Pu2SOF2 (No. 115), ordering with P-4m2 symmetry, 100% of pairs unlike; SevenNet-l3i5 (machine-learned potential); energy difference ΔE with respect to the P-4m2 arrangement having 33% dissimilar-atom pairs: -80.08 meV/atom
LiTlO (No. 59); LDA; theoretical direct gap Eg,dir: 0.964 eV